Compound & Symmetry & Theory & Maximum dynamically screened moment of a d shell in the paramagnetic state [μB] & Maximum short-time (τ = 0) d-shell moment [μB] & Mass enhancement factor \\
\hline
In$_{2}$NiCo$_{4}$Ru & R$\bar{3}$m & PBEsol+DMFT & 1.010 & 1.656 & 2.919 \\